DFT results

Au2Bi4Pd9 in #164 / r²SCAN / electrons per atom (filled shells, Bi 6p) 3.1 / band centre from the Fermi level (filled shells, Bi 6p) -4.01 eV
C11H8Cl2CuN2O in P-1 / r²SCAN+rVV10 / electrons per atom (filled shells, C 2p) 2.7 / band centre from the valence band top (filled shells, C 2p) -5.60 eV / electrons per atom (filled shells, O 2p) 4.5 / band centre from the valence band top (filled shells, O 2p) -4.11 eV / electrons per atom (filled shells, Cl 3p) 5.6 / band centre from the valence band top (filled shells, Cl 3p) -1.80 eV